Calculated properties

We ran a learned potential, Reuss's bound at 300 K, on a structure that the potential relaxed and DFT didn't on the La-Ru-Bi compound LaRu$_4$Bi$_{12}$ [No. 204] and found that its Reuss bulk modulus at 300 K by a learned potential is 79.4 GPa.